{"formula": "GeSn2Se6", "sg": "C2/m", "xc": "rVV10", "bulk modulus [GPa]": 35}
{"formula": "Ba2Mg2Bi2O", "sg": "P63/mmc", "xc": "PET-OMat-S (machine-learned potential)", "volume [Å³/atom]": 30.7}
{"formula": "Ca3PbS4", "sg": "P4/mmm", "case": "pressure: 2 GPa", "xc": "MS1", "volume [Å³/atom]": 23.8}
{"formula": "KLi2BP2", "sg": "I4/mmm", "xc": "PET-OMat-S (machine-learned potential)", "lowest optical phonon at the zone centre (negative if imaginary) [cm⁻¹]": 87.01}
{"formula": "In2AlGaS4", "sg": "Cm", "xc": "r²SCAN", "remark": "doubtful: two programs disagree under PBEsol", "mean distance from Ga to its 4 nearest neighbours [Å]": 2.283}
{"formula": "MgAl2O4 (magnesium aluminate)", "sg": "Cmcm", "case": "ε_[001] = +0.5%, uniaxial", "xc": "GGA-PBEsol", "static dielectric constant": 14.7, "expt.": "unstrained MgAl2O4 (spinel, Fd-3m): static permittivity = 8.4 (single crystal, 100 Hz to 100 kHz)"}
{"formula": "CuSbS", "sg": "Pnma", "xc": "GGA-PBEsol", "remark": "without LO-TO splitting", "highest zone-center phonon frequency [cm-1]": 328}
{"formula": "LiRh2Al", "sg": "Fm-3m", "xc": "HSE", "formation energy [eV/atom]": -0.84}